Computed values

Formula; Space group; Functional; Result
CsKCd2Cl6; Cmcm; r2SCAN+rVV10; "electrons per atom (filled shells, Cs 5p) 6.0; band centre from the valence band top (filled shells, Cs 5p) -5.89 eV; electrons per atom (filled shells, K 3p) 6.0; band centre from the valence band top (filled shells, K 3p) -11.42 eV; electrons per atom (filled shells, Cd 4d) 10; band centre from the valence band top (filled shells, Cd 4d) -6.72 eV"
Na6Cu9(PO4)8; P-1; r2SCAN+U; "mean Bader charge (Na) 0.90 e; mean Bader charge (Cu) 1.29 e; mean Bader charge (P) 3.87 e; mean Bader charge (O) -1.50 e"
La2CoSi3; Fmmm; r2SCAN; "nearest neighbours (Co–Si) 2.28 Å; nearest neighbours (La–Co) 3.18 Å; nearest neighbours (La–Si) 3.20 Å"
CaNi2O3(O2); Pmmn, No. 59; r2SCAN+U; mean electron mass 1.30 m_e
Yb2Zn3Ge3; C2/m, No. 12; r2SCAN; "plasma frequency 2.34 eV; rms Fermi velocity 2.83 ×10⁵ m/s; resistivity times mean free path 27.0 ×10⁻¹⁶ Ω m²; lowest plasma frequency 2.00 eV; highest plasma frequency 2.86 eV; resistivity times mean free path along best axis 18.0 ×10⁻¹⁶ Ω m²"
La2ZrFe9; R-3m, No. 166; r2SCAN; "magnetisation 1.23 T; spin polarisation at Fermi level -46 %"
ZnGe2VO6; P2_1/c, No. 14; HSE06; computed band gap 1.04 eV
Zr4SnGe; P4/mcc, No. 124; r2SCAN; "field gradient Vzz (Zr) 2.58 ×10²¹ V/m²; field gradient's asymmetry (Zr) 0.78; quadrupole coupling size (Zr) 11.0 MHz; highest NQR line (Zr) 3.01 MHz; field gradient Vzz (Sn) 17.9 ×10²¹ V/m²; field gradient's asymmetry (Sn) 0.00"
Li2YScS4; P2/m, No. 10; r2SCAN; "nearest neighbours (Sc–S) 2.60 Å; nearest neighbours (Li–S) 2.65 Å; nearest neighbours (Y–S) 2.70 Å"
K2BeSnSe4; I-4, No. 82; r2SCAN+rVV10; "mean Bader basin volume (K) 21.9 Å³; mean Bader basin volume (Be) 2.5 Å³; mean Bader basin volume (Sn) 21.3 Å³; mean Bader basin volume (Se) 38.7 Å³"
Sr2Ag6Ga3; R-3c, No. 167; r2SCAN; "mean Bader basin volume (Sr) 19.4 Å³; mean Bader basin volume (Ag) 23.3 Å³; mean Bader basin volume (Ga) 17.6 Å³"
Mg6In5Bi; Immm; r2SCAN; "width of hyperbolic range 0.00 eV; mean interband ε2 from 800 to 2500 nm 46"
Sr5PbO6; C2/m, No. 12; r2SCAN shifted to the HSE06 gap; "refractive index at long wavelengths 2.03; electronic permittivity 4.12; refractive index at 589 nm 2.10; birefringence at long wavelengths 0.002; birefringence at 589 nm 0.003; Abbe number 21"
strontium niobium oxynitride; Ima2, No. 46; r2SCAN; "gap slope with pressure -47.8 meV/GPa; computed gap slope with log volume 6.29 eV; computed least direct gap slope with log volume 5.73 eV; hydrostatic bulk modulus 132 GPa"
EuSbF8; P21/m; r2SCAN; "sizes of spin moments (with spin-orbit coupling, Eu) 5.86 μB; net spin moment (with spin-orbit coupling) 5.98 μB per formula unit"
KBa2Al2F11; I4/mmm, No. 139; r2SCAN shifted to the HSE06 gap; "onset of direct absorption at 1 per μm 9.79 eV; computed onset above band gap 0.23 eV; onset of direct absorption at 10 per μm 10.51 eV; direct absorption at 589 nm 0.00 per μm; efficiency of an ideal solar cell 0.5 μm thick by direct absorption 0.0 %"